Simulation summary

P63mc AlN containing 1.3×10²¹ cm⁻³ of Ge_Al substitutional defects (2.78% of Al sites), without spin-orbit coupling, periodic arrangement of neutral dopant atoms, undoped bulk r2SCAN cell dimensions by r²SCAN (remark: not checked against measurements) -> computed mean energy of the majority-spin impurity band in the gap (above the valence band edge) 3.83 eV, computed bottom of the majority-spin impurity band in the gap (above the valence band edge) 3.63 eV, computed top of the majority-spin impurity band in the gap (above the valence band edge) 3.92 eV, filling of the majority-spin impurity band in the gap 100 %, share on Ge of the majority-spin impurity band in the gap 34 %, share on Ge's neighbors of the majority-spin impurity band in the gap 50 %